At the r²SCAN level, the calcium gold silicide Ca<sub>2</sub>Au<sub>3</sub>Si [Pmm2] shows a unscreened plasma energy of free electrons of 5.06 eV, a least unscreened plasma energy over polarisations of 4.76 eV, a lowest plasmon of 11.01 eV, a plasmonic quality −ε1/ε2 at 633 nm of 0.28, a sunlight absorbed by an opaque piece of 38 % and a daylight through a 10 nm film of 35 %.
At the r²SCAN level, the lithium barium aluminum oxide LiBa<sub>2</sub>AlO<sub>4</sub> [P2<sub>1</sub>/m] shows a quadrupole coupling size (Al) of 2.97 MHz and a highest NQR line (Al) of 0.867 MHz.